Computed values

A Ga atom (neighbours O at 1.81, 1.85 and 1.89 Å; H at 1.60 Å; nearest metal Ga at 3.18 Å; 1.6 Å from the defect) at an O vacancy holding two H (charge +2; as one H on metal and a hydroxyl; the missing O was bonded to 1 In, 1 Ga and 1 Zn; nearest metals Ga at 1.8 Å, In at 2.4 Å, Zn at 2.5 Å, Zn at 3.0 Å and Ga at 3.6 Å) in amorphous InGaZnO4 was studied in LAK ΔSCF on r²SCAN geometries (remark: not checked against measurements; a learned potential made the glass; without the cell's charged background, about 0.2 eV higher per unit of positive charge), where its Ga 2p BE shift vs. mean Ga BE of the defect-free film equals 0.42 eV.
SiH2I2(ads) → SiHI2(ads) + H(ads) on CoSi(100) with mixed Co/Si termination was studied in harmonic transition-state theory on RPBE//rev-vdW-DF2 (remark: it probably has a faster way to split; an earlier saddle may be higher), where its log10 of the reverse rate constant in s⁻¹ at 300 °C, per site at unit coverages equals 6.1 and its common logarithm of the reaction probability per molecule striking the surface from the gas at 300 °C equals 0.0.
Within DD-RSH-CAM, Ca on W's site in 2H-WS2 (P63/mmc) is found to have a luminescence band width at 300 K for capture of a hole by the defect with charge -2 of 0.18 eV.
Within LC-ωPBE-D3(BJ)/SMD//B3LYP-D4, the aqueous oxidation of the Si-H bond of Si(GeH3)2(OH)-H (a cluster model of SiGe) by H2O2 (3 further explicit waters, etchant at 1 mol/L, multistep oxidation) (remark: this method missed its lab check; the change with temperature is unreliable) is found to have a log10 of the reaction rate per bond in 1/s from the Eyring equation at 80 °C with 1 M etchant of -9.1.